Sc₄RhPd₂Ag(101̄0) [R3̄m, no. 166], 5.3 Å film
functional: r2SCAN+D3(BJ)
density of states within about 0.2 eV of the Fermi level: 0.733 states/eV per atom